Computed values

Compound	Space group	Case	Method	Remark	Result
(100) face of bare copper	-	ordered monolayer of the thiol C11H24S (R-SH → RS* + ½ H2, R = undecyl), 5.26 molecules per nm², 2 per cell	rev-vdW-DF2	this kind of calculation missed its lab check; without the metal adatoms that real thiolates bind	molecular layer thickness, taken as the vertical distance from the uncoated surface's top atom to the layer's top atom, H not counted 14.8 Å
amorphous multicomponent oxide with In, Ga and Zn cations in a mole ratio of 4:1:1	-	Zn atom (bonded to 4 O; 2.70 Å from the defect) at interstitial H (charge -1; as H on metal; nearest metals Zn at 1.7 Å, Ga at 1.7 Å, Zn at 2.3 Å, Zn at 2.7 Å and Ga at 3.1 Å)	r2SCAN	not checked against measurements; a learned potential made the glass; usually not the lowest form at this charge; without the cell's charged background, about 0.2 eV higher per unit of positive charge; with the core hole its sign may differ	initial-state contribution to the Zn 1s binding energy shift from the average over Zn atoms in the defect-free film -0.26 eV; change in the atom's initial-state Zn 1s binding energy on introducing the defect 0.02 eV
splitting of Si(OH)F₂-OSiH₃ (SiO₂ model cluster) at the Si–O bond by H₂O₂ (its O–O bond remaining unbroken) under aqueous conditions	-	3 further explicit waters, etchant at 1 mol/L, an alternative to the lowest path found, associative path	DLPNO-CCSD(T)/CBS//B3LYP-D4 plus ωB97M-V/SMD solvation	this method missed its lab check	effective activation Gibbs energy at 25 °C (maximum rise above the lowest preceding minimum, reactants included) 78.5 kJ mol⁻¹
adsorbed Pd monomer on clean α-Al₂O₃(0001)	-	unreacted with the surface	HSE06+D3(BJ)//r²SCAN+rVV10	the same calculation in r2SCAN+rVV10 missed its lab check	E_bind vs. free atom (> 0 if bound) 1.55 eV
indium zinc oxide (amorphous, 1 In per 2 Zn)	-	O atom (bonded to 2 In and 2 Zn; 2.58 Å from the defect) at interstitial H (charge -1; as H on metal; nearest metals Zn at 1.6 Å, In at 2.0 Å, Zn at 2.3 Å, Zn at 2.8 Å and In at 3.3 Å)	HSE06 on r²SCAN geometries	such values missed their lab check; a learned potential made the glass; usually not the lowest form at this charge	C_Q(¹⁷O) 2.37 MHz
rutile-type TiO₂ with 2 Hf substituted for Ti per 8 formula units	-	one quasi-random cell, stress-free, space group P1, the ideal rutile cell's axes a ≤ b, single domain at 0 K and fixed strain	LDA	the same calculation in r2SCAN+rVV10 missed its lab check; the cell is polar, so this may be a frozen ferroelectric's response; undoped rutile TiO2 comes out much too soft	lowest principal static dielectric constant 100; middle eigenvalue of the static dielectric tensor 173; largest principal static dielectric constant 199
ion-pair production in the gas phase (e + SiH₃OO → SiH₃⁺ + O₂⁻ + e)	-	parent molecule: silylperoxyl radical	B2GP-PLYP-D3(BJ)//ωB97X-D3(BJ)	not checked against measurements	thermochemical threshold at 0 K 9.66 eV
surface reaction Si(CH₃)(OC(CH₃)(CHC(CH₃)(O)))(ads) → SiOC(CH₃)(CHC(CH₃)(O))(ads) + CH₃(ads) on Mo(110)	-	-	r²SCAN+rVV10//rev-vdW-DF2	not checked against measurements	surface reaction energy ΔE, each adsorbate in its own cell 0.21 eV
amorphous SiO₂ with 4.1 OH per 100 Å² of surface	-	reaction O-H* + ZrCp(NMe2)3 → O-Zr(NMe2)3* + CpH (ZrCp(NMe2)3 = (cyclopentadienyl)tris(dimethylamido)zirconium), 1.45 nm² cell, gas at 10 Pa	transition-state theory on optB88-vdW//r²SCAN+rVV10	r2SCAN+rVV10 missed its lab check on sticking probabilities; a lower path may exist; includes a surface proton's move; one patch of a glass that a learned potential made; the saddle may be that of another motion; the slab has a lower form; with estimated vibrations	log10 of net reaction events per site per second at 150 °C, disregarding competing reactions -5.2; log10 of net reaction events per site per second at 250 °C, disregarding competing reactions -5.4; log10 of net reaction events per site per second at 350 °C, disregarding competing reactions -5.6; log10 of net reaction events per site per second at 450 °C, disregarding competing reactions -5.8
monoclinic (P21/c) ZrO2 with Si on 12.5% of the cation sites, with the dopants filling adjacent cation planes in turn, normal to the polar phase's a axis	-	stress-free, Zr28Si4O64 cell	PBEsol	-	average low-frequency dielectric constant at constant strain 19.8; lowest principal static dielectric constant at constant strain 16.4; intermediate principal low-frequency dielectric constant at constant strain, ionic plus electronic 20.9; highest principal component of the static clamped-strain permittivity 22.3
rhombohedral GaInO₄Zn	R3m	substitutional lithium on the zinc site, ordered model, charge -1, no free-carrier scattering, 1e20 defects/cm³, averaged over directions	HSE06 (partly with r²SCAN force constants) + T-matrix and Boltzmann transport	the same calculation in r2SCAN missed its lab check on dopants that give free carriers; the defect's scattering is probably a little low; the real, disordered material conducts heat much less well	κ_lat at 300 K with the defect modeled as a pure force-constant perturbation 23.0 W/mK
single interstitial Al atom in a-SiO₂	-	charge +2, mean over cells' lowest sites	r2SCAN	this method missed its lab check; a learned potential made the glass; charge or spin leaves the guest in some cells	distance between Al and the closest atom 1.70 Å